Computed values

MnN (P-62m) / DFT-PBEsol / mean density of states in a window of roughly ±0.2 eV centred on EF 0.724 states/eV per atom / spin polarization ratio near the Fermi energy 62.53 % / largest local magnetic moment (spin contribution) 2.204 μ_B [experiment: MnN (θ, tetragonally distorted rocksalt, I4/mmm): ordered moment 3.3 μB (for Mn, 298 K, neutron powder diffraction)]
SnPtSSe3 (P3m1) / TASK / calculated lowest direct bandgap 1.626 eV
CuInTe2 (I-42d) / MS-B86bl (remark: doubtful: it includes the strain energy of another functional's geometry) / E_f -0.3 eV atom⁻¹ [experiment: formation enthalpy -107.1 kJ/mol]
Rh5Sn (Cmmm) / DFT-PBEsol / E_f -0.2 eV atom⁻¹
HLaS2 (P2_1/m), uniaxial strain ε = -2% along [100] / DFT-r2SCAN / mean atomic volume 22 Å3/atom
BP2Ru3Ti3 (P-62m) / PET-OMat-S (machine-learned potential) / mean atomic volume 13 Å3/atom
ScSrZn4 (Pmmm), cell parameters taken from CaScZn4 / PET-OMat-S (machine-learned potential) (remark: without LO-TO splitting) / highest-frequency Γ mode without LO–TO splitting 234 cm^-1
ScAlN2 (R-3m) / DFT (LDA) / electron band mass 0.33 m_0
AsCuSiTe (R3m) / DFT-PBEsol / mean atomic volume 23 Å3/atom
C3Hf2NV2 (Pmmm) / DFT-PBEsol / E_f -0.8 eV atom⁻¹
SSc2Se2 (Immm) / DFT-PBEsol (remark: without LO-TO splitting) / highest-frequency Γ mode without LO–TO splitting 294 cm^-1
CaLaPt4 (Immm) / DFT-HSE06 / mean density of states in a window of roughly ±0.2 eV centred on EF 0.694 states/eV per atom